crystal; symmetry; functional; n-type dopability limit below the conduction-band minimum (CBM) [eV]; EF − EV at the p-type doping limit [eV]; minimum of the electron and hole doping limits [eV]
Ca4Te3S; P4/mmm; the study of doping limits (r2SCAN+rVV10, against HSE06's band edges); -0.85; -0.18; -0.85